GGA-PBEsol gives Mg2SiS4 in P-3m1 a m_h* (harmonic average over directions) of 2.438 mₑ, a modulus of rigidity (Hill average) of 27.47 GPa, a Young's modulus E in the Hill approximation of 70.93 GPa, a C11 of 80.64 GPa and a C12 of 40.94 GPa. GGA-PBEsol gives Na2InBiI6 in R3 a m_h* (harmonic average over directions) of 0.361 mₑ.